DFT results

Cr3N4Ta3W2 in P4mm, No. 99, +2.4% equibiaxial strain in (001) by DFT (r2SCAN) → density of states N(E) averaged over approximately EF ± 0.4 eV 0.372 states/eV per atom, strain energy per atom 29.15 meV atom⁻¹, mean in-plane normal stress in the tension-positive convention 16.65 GPa